* H2O adsorbed on the clean Ru(10-10) surface, intact molecule, surface coverage 1.09 nm^-2: vdW-DF2 shortest O-Ru bond length between adsorbate and surface 2.38 Å
* H2O adsorbed on bare RuAl(110), coverage 1.00 per nm², intact: vdW-DF2 shortest O-Ru bond length between adsorbate and surface 2.48 Å
* benzaldehyde adsorbed on bare RuO2(110), coverage 0.85 per nm², intact: rev-vdW-DF2 shortest O-Ru bond length between adsorbate and surface 2.12 Å